| compound | symmetry | system | method | volume [Å³/atom] |
|---|---|---|---|---|
| IrV<sub>5</sub> | No. 65 | at p = 8 GPa | BEEF-vdW | 13.0 |